First-principles data

Task: estimate the HSE12s result for orthorhombic intermetallic Zr2TaRu6Sn3 (space group Cmmm, #65).
Answer: DOS within ~0.4 eV of E_F 0.365 states/eV per atom

Task: estimate the r²SCAN+SOC result for cubic Nb4Rh4Sn3Sb (niobium rhodium tin antimonide) (space group P-43m, #215) ((111) plane strained biaxially by +1%).
Answer: DOS within ~0.4 eV of E_F 0.870 states/eV per atom, energy relative to the unstrained structure 3.125 meV/atom and average in-plane normal stress (+ tensile, − compressive) 2.526 GPa

Task: estimate the DFT (LDA) result for Fe5Si (space group C2/m).
Answer: DOS within ~0.4 eV of E_F 1.033 states/eV per atom, degree of spin polarisation around E_F 17.30 % and largest atomic spin magnetic moment 2.241 Bohr magnetons

Q: What does r²SCAN-L give for orthorhombic intermetallic PtNiCu2 (space group Pmm2, #25)?
A: The DOS within ~0.4 eV of E_F is 0.961 states/eV per atom, the degree of spin polarisation around E_F is -30.33 % and the largest atomic spin magnetic moment is 0.395 Bohr magnetons.

Q: What does DFT-r2SCAN give for cubic Hf3VC4 (hafnium vanadium carbide) (space group Pm-3m, #221)?
A: The DOS within ~0.4 eV of E_F is 0.326 states/eV per atom and the HfC–VC mixing energy (Fm-3m endmembers as reference) is 132.7 meV/atom.

Q: What does OFR2 give for orthorhombic intermetallic YZn2AlGa (space group F222, #22)?
A: The DOS within ~0.4 eV of E_F is 0.243 states/eV per atom.

Task: estimate the AM05 result for tetragonal BaVNiSb2 (barium vanadium nickel antimonide) (space group I-4m2, #119).
Answer: DOS within ~0.4 eV of E_F 0.704 states/eV per atom, degree of spin polarisation around E_F 36.48 % and largest atomic spin magnetic moment 1.414 Bohr magnetons

Q: What does DFT-PBEsol give for tetragonal ZrV2N3 (zirconium vanadium nitride) (space group P4/nmm, #129)?
A: The DOS within ~0.4 eV of E_F is 0.709 states/eV per atom.

Q: What does SG4 give for monoclinic intermetallic In3BiPt (space group Cm, #8)?
A: The DOS within ~0.4 eV of E_F is 0.432 states/eV per atom.

Q: What does DFT-PBEsol give for monoclinic intermetallic Pt3Ag2 (space group C2/m, #12)?
A: The DOS within ~0.4 eV of E_F is 0.806 states/eV per atom.

Q: What does DFT-HSE06 give for tetragonal FeRuSi2 (iron ruthenium silicide) (space group P4/mmm, #123)?
A: The DOS within ~0.4 eV of E_F is 0.088 states/eV per atom.

Task: estimate the r²SCAN+D3(BJ)+SOC result for HfAu4Zn (space group P-1).
Answer: DOS within ~0.4 eV of E_F 0.297 states/eV per atom

Q: What does DFT-r2SCAN give for tetragonal LaCo2Ge2 (lanthanum cobalt germanide) (space group I4/mmm, #139)?
A: The DOS within ~0.4 eV of E_F is 0.761 states/eV per atom and the highest phonon frequency at q = 0 for the cell used in the calculation is 283.0 1/cm.

Task: estimate the r²SCAN+rVV10 result for tetragonal intermetallic Ti8Mo2NiPt (space group I4/mmm, #139).
Answer: DOS within ~0.4 eV of E_F 1.242 states/eV per atom

Task: estimate the DFT-r2SCAN result for orthorhombic intermetallic TaCo2Al2 (space group Fmmm, #69).
Answer: DOS within ~0.4 eV of E_F 0.624 states/eV per atom, degree of spin polarisation around E_F -49.53 %, highest phonon frequency at q = 0 for the cell used in the calculation 345.1 1/cm and largest atomic spin magnetic moment 1.722 Bohr magnetons

Q: What does rev-vdW-DF2 give for monoclinic TaB2F8 (space group C2/m, #12) (in the VB2F8 lattice)?
A: The DOS within ~0.4 eV of E_F is 0.682 states/eV per atom.

Q: What does OFR2 give for hexagonal HfTa2Zr3N6 (hafnium tantalum zirconium nitride) (space group P-6m2, #187)?
A: The DOS within ~0.4 eV of E_F is 0.362 states/eV per atom.

Task: estimate the DFT-r2SCAN result for tetragonal Ta8AlGaGe2 (tantalum aluminum gallium germanide) (space group P422, #89) ((001) plane strained biaxially by -2.4%).
Answer: DOS within ~0.4 eV of E_F 0.518 states/eV per atom, energy relative to the unstrained structure 21.70 meV/atom and average in-plane normal stress (+ tensile, − compressive) -8.633 GPa

Q: What does AM05 give for MoAl5 (space group R-3c)?
A: The DOS within ~0.4 eV of E_F is 0.273 states/eV per atom.

Task: estimate the HSE03 result for orthorhombic intermetallic V6Mo3Al2Zn (space group Immm, #71).
Answer: DOS within ~0.4 eV of E_F 0.769 states/eV per atom

Task: estimate the DFT-HSE06 result for NiCu2Ag2 (space group Cm).
Answer: DOS within ~0.4 eV of E_F 0.304 states/eV per atom, highest phonon frequency at q = 0 for the cell used in the calculation 200.1 1/cm and NiCu4–NiAg4 mixing energy (I4/m endmembers as reference) 61.20 meV/atom

Task: estimate the DFT (LDA) result for monoclinic Ti3VMo2Ru2N4 (space group C2, #5).
Answer: DOS within ~0.4 eV of E_F 0.658 states/eV per atom

Q: What does rVV10 give for trigonal Zr2Pt2Se7Te (space group P3m1, #156)?
A: The DOS within ~0.4 eV of E_F is 0.293 states/eV per atom.

Q: What does DFT-r2SCAN give for tetragonal YSe2 (yttrium selenide) (space group P4/nmm, #129)?
A: The DOS within ~0.4 eV of E_F is 0.141 states/eV per atom.